S replacing Sc at the coincidence-site interface joining the (111) face of Al$_3$Sc to the N-terminated (000$\bar{1}$) face of wurtzite AlN, solute on the most open Sc site, one per 1.16 nm², 4:13 cell match, 13.9° rotation, AlN strain 3.2% and 3.2% | r2SCAN (remark: not checked against measurements; an idealized interface, with no sites tried inside the AlN; the solute relaxes over 1 Å off that site) | ΔE$_{seg}$ from a substitutional site in bulk Al$_3$Sc (negative = attractive): -2.33 eV